First-principles data

Crystal & Space group & Method & Remark & ΔE$_f$ [eV/atom] \\
\hline
intermetallic Y$_2$Sn & P4/nmm & rMS-RPBEl & - & -0.7 \\
Mo3Mg & Pm-3n & DFT-r2SCAN & - & 0.3 \\
ZnHgGe2P3As & P1 & DFT-PBEsol & - & -0.1 \\
PtSbS & P2$_1$3 & WC & - & -0.5 \\
intermetallic In$_4$Sn$_3$ & R-3m & PET-OMat-S (machine-learned potential) & doubtful: it relaxed to a cell whose proportions differ from the given one's by over 8% & 0.0 \\
SnClI$_3$ & P6$_3$mc & DFT (LDA) & doubtful: it includes the strain energy of another functional's geometry & -0.7 \\
Sn$_2$HgSeTe$_2$ & I4/mmm & GAM & - & -0.1 \\
cesium sodium antimonide (Cs$_3$Na$_3$Sb$_2$) & P3m1 & SG4 & - & -0.3 \\
copper mercury fluoride (CuHgF$_5$) & C2/m & DFT-r2SCAN & doubtful & -1.6 \\
intermetallic Pt$_2$Cu$_3$ & I4/mmm & BEEF-vdW & - & -0.1 \\
intermetallic Y$_2$Cu$_3$Al & R-3m & optPBE-vdW & - & -0.3 \\
CuAl2Se4 & R-3m & HSE06+D3(BJ) & doubtful: it includes the strain energy of another functional's geometry & -0.7 \\
HfTiGe$_2$O$_8$ & C2/m & DFT-PBEsol & - & -2.6 \\
CuLi8 & I4/mmm & DFT (LDA) & doubtful: it includes the strain energy of another functional's geometry & 0.0 \\
magnesium mercury telluride (MgHgTe$_2$) & Pmn2$_1$ & DFT-PBEsol & - & -0.5 \\
intermetallic CdBi$_2$ & P-3m1 & DFT-HSE06 & - & 0.1 \\
CuAu-ordered copper gallium sulfide & P-4m2 & PET-OMat-S (machine-learned potential) & - & -0.6 \\
InAl$_2$AsSb$_2$ & Cm & DFT-PBEsol & - & -0.2 \\
strontium tin hydride (Sr$_3$SnH$_2$) & Cmcm & rev-vdW-DF2 & doubtful: it includes the strain energy of another functional's geometry & -0.6 \\
strontium magnesium silicide (Sr$_2$Mg$_5$Si$_3$) & P4mm & DFT-HSE06 & doubtful: it includes the strain energy of another functional's geometry & -0.3 \\
strontium platinum hydride (SrPtH$_4$) & Immm & r²SCAN-L & - & -0.6 \\
cesium silver fluoride (CsAg$_3$F$_6$) & Cmmm & DFT-r2SCAN & - & -1.6 \\
intermetallic Mo$_5$Cr$_3$ & Cmmm & DFT-PBEsol & - & 0.1 \\
nickel copper manganese oxide (NiCu$_2$Mn$_2$O$_6$) & R3 & AM05 & doubtful: it includes the strain energy of another functional's geometry & -1.1 \\
Ti2TaMoGe2 & No. 26 & OFR2 & doubtful: it includes the strain energy of another functional's geometry & -0.5 \\
Hf$_4$GaGeB$_2$ & P-6m2 & PET-MAD-S 1.6 (machine-learned potential) & - & -0.6 \\
lanthanum nickel ruthenium germanide (LaNiRuGe$_2$) & P4/nmm & DFT-PBEsol & - & -0.7 \\
LiGaSe2 & I-42d & r²SCAN-L & doubtful: it includes the strain energy of another functional's geometry & -1.0 \\
iron aluminum silicide (FeAlSi$_2$) & Cmcm & RPA@r²SCAN & - & -0.2 \\
Ga$_2$Al$_2$P$_3$Sb & Cm & GAM & - & -0.1 \\
Pb$_2$SiGe$_2$ & R3m & DFT-HSE06 & doubtful: it includes the strain energy of another functional's geometry & 0.3 \\
intermetallic MnAu$_6$Zn & C2/m & DFT-r2SCAN & doubtful: it includes the strain energy of another functional's geometry & -0.2 \\